Computed values

r2SCAN gives the (100) surface of CuTl2Pb2 in No. 100 a surface energy γ of 0.28 J m-2. r²SCAN+rVV10 predicts that the (001) surface of Li3Al3SiTe4Se4 in P2 has a surface energy γ of 0.66 J m-2. r²SCAN+rVV10 predicts that the (110) surface of ordered FeAs0.5P1.5 in No. 6 (NSP calculation) (remark: may be polar) has a surface energy γ of 1.91 J m-2. r²SCAN+rVV10 gives the (101) surface of Pt2ZnAl in No. 123 a surface energy γ of 1.87 J m-2. r2SCAN gives the (100) surface of ordered Sn0.25Ge0.75O2 in No. 113 a surface energy γ of 1.15 J m-2. r2SCAN predicts that the (111) surface of HfAuIn in No. 216 (remark: may be polar) has a surface energy γ of 1.51 J m-2. r2SCAN predicts that the (10-1) surface of Ta6Ga2Ge9As in C2 has a surface energy γ of 1.51 J m-2. r2SCAN gives the (100) surface of Sn2Nb2O7 in No. 7 (remark: may be polar) a surface energy γ of 0.42 J m-2. r2SCAN predicts that the (100) surface of SiO2 in No. 122 has a surface energy γ of 1.33 J m-2. In experiments on SiO2 (phase not stated), the mean surface energy is 0.287 J/m² (surface free energy in vacuo). r²SCAN+U predicts that the (100) surface of Cu3Ge2Ta2O12 in No. 201 (remark: may be polar) has a surface energy γ of 1.48 J m-2. r²SCAN+rVV10 predicts that the (10-17) surface of CaCdSe2 in No. 166 has a surface energy γ of 0.63 J m-2. r²SCAN+rVV10 predicts that the (111) surface of NiTe3 in No. 12 (NSP calculation) has a surface energy γ of 0.59 J m-2. r2SCAN predicts that the (20-1) surface of Ba2NiGe2 in No. 12 (NSP calculation) has a surface energy γ of 0.25 J m-2. r2SCAN gives the (331) surface of Zr6Pd16Zn7 in Fm-3m a surface energy γ of 1.57 J m-2. r2SCAN gives the (101) surface of Pd3S in No. 63 a surface energy γ of 1.14 J m-2. r²SCAN+U gives the (10-2) surface of Y2Be2MnSi2O10 in P21/c a surface energy γ of 1.41 J m-2. r2SCAN predicts that the (001) surface of La7BiAuTa7O32 in No. 1 (remark: may be polar) has a surface energy γ of 1.13 J m-2. r²SCAN+rVV10 gives the (111) surface of InI in No. 63 a surface energy γ of 0.22 J m-2. r2SCAN predicts that the (01-18) surface of HgZr4N3 in No. 160 has a surface energy γ of 1.63 J m-2. r2SCAN gives the (10-12) surface of HgScHf2N2 in No. 194 a surface energy γ of 1.76 J m-2. r2SCAN predicts that the (01-12) surface of YbGeF6 in No. 148 (remark: perhaps lowered by a distortion) has a surface energy γ of 0.35 J m-2. r2SCAN predicts that the (010) surface of Eu2HoTaO6 in No. 14 has a surface energy γ of 1.32 J m-2. r2SCAN predicts that the (211) surface of TiFeCo in No. 74 has a surface energy γ of 2.53 J m-2. r2SCAN gives the (12-1) surface of La3Sc5O12 in No. 6 a surface energy γ of 1.19 J m-2.